[AM05] trigonal Mg2Cu (space group P-3m1, no. 164): calculated band gap = 0.00 eV [lab value: Mg2Cu (Fddd): band gap 0 eV (metallic, no gap)]